Simulation summary

r²SCAN on HSE06 geometries predicts that silver at an interstitial site in monoclinic HfO₂ (P2₁/c) (charge 0, spin 1/2, about C1 symmetry, nucleus: Hf with 7 O at 2.06 to 2.27 Å and 1 Ag at 2.75 Å, 2.75 Å from the atom with the most spin) (remark: hardly checked against measurements for such a metal; this charge is never the stable one; the orbital term is left out, and may be large; the isotropic part lacks core polarization) has an A_iso(¹⁷⁷Hf) of 2.17 MHz and a ¹⁷⁷Hf dipolar HFC A_dip (A∥ = A_iso + 2A_dip) of 4.03 MHz.
PBEsol on rescaled r²SCAN geometries predicts that a free-standing 0.86 nm diameter [001] nanowire of orthorhombic IrSi (Pnma) (Ir₁₃Si₁₃ per period, 26 atoms in total) (remark: this method missed its lab check on elements' work functions) has an electron work function of 4.83 eV.
DD-r²SCAN gives a magnesium–nitrogen defect pair (Mg_In–N_O) in cubic In₂O₃ (most favourable atomic arrangement for each defect charge) (remark: the pair may not be bound; not checked against measurements) a ΔV_rel (q = -1, EF = EV) of -0.6 Å3 and a relaxation volume in charge state -1 with the Fermi level at the conduction band minimum of -6.3 Å3.
DFT (r2SCAN) predicts that an O atom (bonded to 2 Ga and 1 Zn; 3.12 Å from the defect) at an O vacancy holding two H (charge 0; as two H on metals; the missing O was bonded to 2 Ga and 1 Zn; nearest metals Ga at 1.7 Å, Ga at 2.0 Å, Zn at 2.4 Å, Zn at 3.0 Å and Zn at 3.3 Å) in non-crystalline Ga-Zn oxide of metal composition Ga:Zn = 1:1 (remark: such values missed their lab check; a learned potential made the glass) has a ¹⁷O quadrupolar coupling constant C_Q of 5.29 MHz and an asymmetry parameter η of the electric field gradient tensor of 0.74.
rev-vdW-DF2 gives O₃(ad) on a Rh(211) slab preloaded with 1.7 C5H4Et groups per nm² (supercell area of 1.78 nm²) (remark: includes a transfer of charge that depends on the cell, and is probably overstated; an adsorbed state may be short-lived; only a state on top of the layer, and a chemisorbed one may have been missed; it may split as it lands) a longest intra-adsorbate O-O bond length of 1.32 Å.
DFT (r2SCAN) gives an yttrium–vacancy defect pair (Y_La–V_O) in A-type La₂O₃ (0 charge state, on the 6-fold coordinated O site (O–La = 2.73 Å)) (remark: leaves out electrons in basins with no nucleus) an O Bader charge (one atom, 3.7 Å from the defect center) of -1.38 e, an average net Bader charge of 2 oxygen atoms at a distance of 4.2 Å from the defect centre of -1.38 e, a La Bader charge (one atom, 4.2 Å from the defect center) of 1.95 e, a La Bader charge (one atom, 5.1 Å from the defect center) of 2.08 e and an O Bader charge (one atom, 6.5 Å from the defect center) of -1.36 e.
HSE06 ΔSCF on r²SCAN+rVV10 geometries gives a surface Ga atom (bonded to 4 O, and to O of the adsorbate; 2.3 Å below the adsorbate-free surface's top heavy atom) beside the adsorbed product of the step O-SnMe(NMe2)2* + H2O → O-SnMe(NMe2)(OH)* + HNMe2 (earlier: SnMe(NMe2)3 binds at O-H and loses NMe2 as HNMe2) on amorphous InGaZnO4 with 6.9 OH per nm² (coverage 0.86 per nm²) (remark: its lab check passed, but had no case like this; one small patch, and a learned potential made the glass; the surface is metastable, as it has a lower form; the product may have lower forms) a Ga 2p3/2 binding energy shift relative to the substrate peak of 0.55 eV.
transition-state theory with Eckart tunneling on ωB97M-V//ωB97X-D3(BJ) gives the gas-phase oxidative addition IrH(PF3)3 + CH3CH2I → IrH(C2H5)I(PF3)3 (remark: this method missed its lab check on rates; may be far slower at low pressure; backside and radical paths weren't searched) a log10 k at 100 °C (high-pressure limit, k in cm³ molecule⁻¹ s⁻¹) of -26.1, a log10 k at 200 °C (high-pressure limit, k in cm³ molecule⁻¹ s⁻¹) of -24.1, a log10 k at 300 °C (high-pressure limit, k in cm³ molecule⁻¹ s⁻¹) of -22.7 and a log10 k at 400 °C (high-pressure limit, k in cm³ molecule⁻¹ s⁻¹) of -21.7.
r²SCAN+rVV10//rev-vdW-DF2 predicts that (CH₃)₂NNH₂* dissociation to CH₃N(CH₂)NH₂* + H* on NH/Mo(110) with 10.7 NH species/nm² (supercell area of 1.12 nm²) (remark: the same calculation in rev-vdW-DF2 missed its lab check on clean surfaces' barriers) has a forward activation barrier from the adsorbed reactant of 0.89 eV and a TS energy vs. gas-phase reactant of 0.21 eV.
PBE0-D3(BJ)//ωB97X-D3(BJ) predicts that the gas-phase ligand-exchange reaction NbH₂F₃ + BH₃ → NbH₃F₂ + BH₂F (remark: not checked against measurements) has a reaction enthalpy ΔHr (298 K) of -27.0 kJ mol⁻¹.
HSE06 on r²SCAN geometries predicts that an In atom (bonded to 6 O; 3.12 Å from the defect) at interstitial H (charge +1; as a hydroxyl; nearest metals Ga at 2.6 Å, In at 2.7 Å, In at 2.8 Å, In at 2.8 Å and Ga at 3.1 Å) in non-crystalline In-Ga oxide of metal composition In:Ga = 2:1 (remark: such values missed their lab check, which had only other elements; a learned potential made the glass) has a C_Q(¹¹⁵In) of -235 MHz.
DFT (r2SCAN) predicts that C grain-boundary diffusion in the Σ = 11 (332)[11̄0] symmetric tilt GB of FCC Cu (remark: this method missed its lab check) has a barrier to interstitial diffusion of C along [11̄0] of 0.74 eV and a barrier to interstitial diffusion of C along [113̄] of 1.72 eV.
HSE06 on r²SCAN geometries predicts that a recoiling Ga atom in GaSb (F-43m) (bonded to 4 Sb, 144-atom cell at 0 K, kicked about 3° off [110], 38° from pointing at a bonded neighbour, on a line that passes 0.2 Å from the Ga atom 4.3 Å ahead, one trajectory after a recoil of 8.29 eV) (remark: not checked against measurements) has a trajectory's peak potential energy above that of the defect-free crystal of 7.66 eV.
hybrid DFT (HSE06) predicts that C on Al's site next to La on Al's site in alpha-Al2O3 (R-3c) (charge -2, spin 1/2, about C1 symmetry, nucleus: La with 10 O at 2.13 to 3.09 Å and 1 C at 2.78 Å, part of the defect, 2.78 Å from the atom with the most spin) (remark: the isotropic part lacks core polarization) has a smallest-magnitude principal value of the ¹³⁹La hyperfine tensor of -5.10 MHz, a lanthanum-139 principal hyperfine constant A2 (second largest in magnitude) of -10.4 MHz and an eigenvalue of the ¹³⁹La hyperfine interaction tensor with the largest absolute value of -11.2 MHz.
harmonic transition-state theory on rev-vdW-DF2 gives bond scission in CHCHCCHCH* yielding CHCHCCHC* + H* on Si-terminated HfSi(210) (axes chosen so that b < c < a) (remark: this method missed its lab check on barriers) a log10 k_fwd (s⁻¹) at 200 °C of 3.9, a log10 k_fwd (s⁻¹) at 300 °C of 5.5, a log10 k_fwd (s⁻¹) at 400 °C of 6.7 and a log10 of the reverse rate constant in s⁻¹ at 300 °C, per site at unit coverages of 6.2.
r²SCAN on r²SCAN+rVV10 geometries predicts that a surface Co atom (bonded to 7 Si, and to W of the adsorbate; 0.4 Å below the adsorbate-free surface's top heavy atom) beside intact adsorbed WCl5 on clean CoSi₂(111) surface with Si–Co–Si trilayer termination (coverage = 0.91/nm2) (remark: may be in another magnetic state; at best metastable, as a reacted form is lower) has a ground-state Bader charge of Co of -1.13 e and a Bader atomic charge q(Co) in the core-hole final state, hole charge counted of -0.84 e.
ωB97M-V//r²SCAN+rVV10 gives SiMe4 adsorbed on bare β-Si3N4(0001) (coverage 0.67 per nm², reacted: split into SiC4H9 (on Si) and 3 × H (on N), 3 C-H bonds opened) (remark: not checked against measurements; the surface is metastable, as it has a lower form; other products may be lower) an adsorption energy of the reacted state relative to the gas-phase molecule (negative if exothermic) of -7.97 eV.
DFT (r2SCAN) predicts that an O atom (bonded to 3 In and 1 Ga; 3.88 Å from the defect) at interstitial H (charge -1; as H on metal; nearest metals Zn at 1.6 Å, In at 2.0 Å, Zn at 2.4 Å, Zn at 2.6 Å and Zn at 3.2 Å) in a-InGaZnO (In:Ga:Zn = 5:1:6) (remark: not checked against measurements; a learned potential made the glass; usually not the lowest form at this charge; includes a lasting rearrangement of the glass; without the cell's charged background, about 0.2 eV higher per unit of positive charge; with the core hole its sign may differ) has an initial-state O 1s core-level binding energy shift relative to the O average in the defect-free film of -0.04 eV and an initial-state O 1s core-level binding energy shift relative to the same atom in the defect-free structure of -0.56 eV.
r²SCAN+rVV10 predicts that the band of the rock of CH3 bonded to N (the 2nd highest in wavenumber of 3 such; 3 modes per cell) at the reacting site after the step O-H* + Hf(NMe2)4 → O-Hf(NMe2)3* + HNMe2 on MgO(111) hydroxylated to 13.1 bridging OH per nm² (0.9 nm² surface cell) (remark: such values missed their lab check in r2SCAN+rVV10; the product may have lower forms) has a harmonic wavenumber of the lowest mode in the band of 1144 cm^-1 and a position of the band's highest-lying mode in the harmonic approximation of 1150 cm^-1.
HSE06 on r²SCAN geometries gives a Zn atom (neighbours O at 1.94, 1.96 and 2.05 Å; H at 1.66 Å; nearest metal Ga at 2.91 Å; 1.66 Å from the defect) at an O vacancy holding one H (charge +1; as H on metal; the missing O was bonded to 1 In and 2 Zn; nearest metals Zn at 1.9 Å, In at 1.9 Å, Zn at 1.9 Å, Ga at 3.5 Å and Ga at 3.7 Å) in amorphous In-Ga-Zn oxide (In:Ga:Zn = 1:2:1) (remark: such values missed their lab check; a learned potential made the glass; includes a lasting rearrangement of the glass) a ⁶⁷Zn quadrupole coupling C_Q (eQV_zz/h) of 34.7 MHz and an asymmetry parameter η of the electric field gradient tensor of 0.23.
DFT (r2SCAN) gives magnesium diffusing by the vacancy mechanism in cubic ScAl (Pm3̄m) (Sc-site substitutional–vacancy pair, vacancy also on the Sc site) a QTAIM charge of Mg in the ground-state configuration of 1.52 e, a Mg magnetic moment in the lowest-energy configuration of 0 μB, a defect-induced volume change upon relaxation, lowest-energy state of -12.4 Å3, a shortest Mg–Al interatomic distance in the most stable configuration of 2.86 Å and a shortest Mg–Sc interatomic distance in the most stable configuration of 3.25 Å.
rev-vdW-DF2 gives solid VF5 (chain structure, space group Pnma, 8 formula units per primitive cell) (remark: this method missed its lab check on differences between like compounds; melting and decomposition are ignored; this functional's sublimation energies depend on the pseudopotentials) a log₁₀[p_vap(-175 °C)/Pa] of -5.7, a log₁₀[p_vap(-125 °C)/Pa] of 1.2, a log₁₀[p_vap(-75 °C)/Pa] of 4.6, a log₁₀[p_vap(25 °C)/Pa] of 7.9 and a temperature for a sublimation pressure of 1 Torr of 159 K.
DD-PBE0 on HSE06 geometries gives Pd on Zr's site in monoclinic ZrO2 (P21/c) (charge +1, spin 1/2, about C1 symmetry, nucleus: Zr with 7 O at 2.03 to 2.39 Å, 2.39 Å from the atom with the most spin) (remark: not checked against measurements; a lower, rearranged state exists) a ⁹¹Zr quadrupole coupling constant CQ of -44.0 MHz.
r²SCAN-D4//ωB97X-D3(BJ) gives the pre-reactive complex in the gas-phase reaction of Zn(C₂H₅)₂ with (CH₃)₃CNH₂ forming Zn((CH₃)₃CNH)(C₂H₅) and C₂H₆ (2S+1 = 1) (remark: not checked against measurements) a relative enthalpy ΔH at 298 K (isolated reactants taken as zero) of -47.6 kJ mol⁻¹.
r²SCAN+rVV10 predicts that W_5 on fully CH₃-terminated Si(111) (one CH₃ on each top Si atom) (lowest-energy isomer identified, without surface reaction) (remark: this method missed its lab check; the intact adatom is only metastable; rests on an intact structure that is metastable against reacting with the surface) has an energy gain per atom on clustering of isolated adatoms (positive if clustering is favorable) of 3.84 eV.
LAK on r²SCAN geometries predicts that an In atom (bonded to 5 O; 3.75 Å from the defect) at interstitial H (charge +1; as a hydroxyl; nearest metals In at 2.6 Å, In at 2.7 Å, In at 2.8 Å, In at 2.9 Å and In at 3.1 Å) in non-crystalline In-Zn oxide of metal composition In:Zn = 5:1 (remark: such values missed their lab check, which had only other elements; a learned potential made the glass) has a C_Q(¹¹⁵In) of 210 MHz.
rev-vdW-DF2 gives an adlayer of PtCp on Pt(111) (supercell area of 1.69 nm²) (remark: lies above a mixture of thinner and denser layers in rev-vdW-DF2) a work function at a coverage of 1.8 per nm² of 4.07 eV, an adsorbate Bader charge, averaged over the adlayer, at 1.8 adsorbates/nm² of 0.19 e, a work function at a coverage of 3.0 per nm² of 3.77 eV and an adsorbate Bader charge, averaged over the adlayer, at 3.0 adsorbates/nm² of 0.12 e.
RPBE//r²SCAN+rVV10 gives the reaction Al* + TMEDA(g) → Al(TMEDA)* (TMEDA = tetramethylethylenediamine) at a top Al atom (originally bonded to 6 F) on α-AlF₃(011̄2) at the hexacoordinated surface site (1.92 nm² supercell) (remark: not checked against measurements) a reaction energy of the ligand uptake step of -0.26 eV.
hybrid DFT (HSE06) predicts that Hf on Al's site in wurtzite AlN (P63mc) (charge 0, spin 1/2, about Cs symmetry, nucleus: Al with 4 N at 1.90 to 1.92 Å, 2.98 Å from the atom with the most spin, mean of 2 alike) (remark: the isotropic part lacks core polarization) has a ²⁷Al isotropic hyperfine coupling constant of 7.27 MHz and a ²⁷Al anisotropic hyperfine constant b (A∥ = a + 2b) of 7.85 MHz.
LC-ωPBE-D3(BJ)/SMD//B3LYP-D4 gives the aqueous cleavage of the Si-O bond of Si(OH)F2-OSiH3 (a cluster model of SiO2) by OH⁻ (no further explicit waters, etchant at 1 mol/L, associative path) (remark: this method missed its lab check; with so few waters the barrier may be far off) a ΔG‡ at 25 °C (maximum rise in G from the reactants or any prior minimum) of 74.6 kJ mol⁻¹ and a log₁₀(k_TST/s⁻¹) per bond (25 °C, [etchant] = 1 M) of -0.3.
RPBE//r²SCAN+rVV10 predicts that the ligand transfer F* + SiHCl(CH3)2 → Cl* + SiHF(CH3)2, which hands Cl to a top Mg atom (originally bonded to 5 F) on MgF₂ (110) (1.58 nm² supercell) (remark: not checked against measurements; the ligand ends on another atom) has a reaction energy from the most stable bound state found to the separated products of 0.37 eV.
r²SCAN ΔSCF on r²SCAN+rVV10 geometries gives a C atom (bonded to 3 F and C; one of 2 alike) of intact adsorbed hexafluoroacetylacetone (enol) on bare InP (110) substrate (coverage = 0.68/nm2) (remark: not checked against measurements; less sure, as electrons probably drifted into a level that the hole pulls down) a core-level shift of C 1s with respect to the C bonded to 3 F and C in gaseous hexafluoroacetylacetone, averaged over 2 such atoms of -2.27 eV and a final-state (screening) part of the C 1s shift (relative to C bonded to 3 F and C in gaseous Hhfac, a mean over 2 such atoms) of -1.58 eV.